Calculated properties

With DFT-PBEsol, we obtain for B1 zinc oxide (110) (t_film = 7.6 Å) an electron work function of 5.01 eV. Experiment gives ZnO (P63mc) a work function of 4.65 eV. With SevenNet-l3i5 (machine-learned potential), we obtain for AgCuNiSn in Pmn21 a mean atomic volume of 15.6 A^3/atom. Calculations on TiTaW₂ (010) in Cmm2, no. 35 (t_film = 6.8 Å) with DFT-PBE yield an average DOS within approximately ±0.2 eV of the Fermi level of 1.226 states/eV per atom. With DFT-PBE, we obtain for the (110) surface of MoNiSi in F-43m (5.9 Å film) a magnetization M of 0.20 μB per atom. With PBE+D3(BJ), we obtain for a sheet of CuTeBr in Fddd (1 layer) an ionization potential of 5.03 eV. With DFT-PBEsol, we obtain for a 2D slab of germanium carbide (GeC) a mean in-plane stiffness (2D Young's modulus) of 144.5 N/m. With DFT (LDA), we obtain for PdSe2 in Pa-3 an average DOS within approximately ±0.4 eV of the Fermi level of 0.570 states/eV per atom. With DFT-PBE, we obtain for cubic Mo₄GaS₈ a magnetization M of 0.07 μB per atom. With DFT-r2SCAN, we obtain for TiCrSb₂ (11-20) in P-3m1, no. 164 (t_film = 8.1 Å) (remark: doubtful: it includes the strain energy of another functional's geometry) a surface formation energy of 1.18 J/m^2. With vdW-DF-cx, we obtain for Si substituting for Ga (next to 2 Ga and 10 Pt) in Pt5Ga3 in Cmmm (1 in 12) (remark: doubtful: it includes the strain energy of another functional's geometry) a substitutional energy of 0.58 eV. Calculations on neutral V_{In} (site 2 of 2) in ordered CuIn₀.₇₅Ga₀.₂₅O₂ in P-3m1, no. 164 (48-atom host supercell) with DFT-PBEsol yield a mean outward NN displacement Δr around the defect of 0.243 angstrom and a largest displacement magnitude among host-lattice atoms of 0.245 angstrom. Calculations on TlGaSeTe in R3m, no. 160 with rev-vdW-DF2 yield a mean atomic volume of 30.6 A^3/atom.